Task: estimate the DFT (r2SCAN) result for Hf0.5Zr0.5O2:Al,Gd (antipolar Pbca, Al = 3.12% of cations, Gd = 3.12% of cations, compensating V_O = 1.56% of O sites) (zero pressure, one Hf15Zr15AlGdO63 SQS) (remark: not checked against measurements).
Answer: E − E_Pca2_1 -12.0 meV per formula unit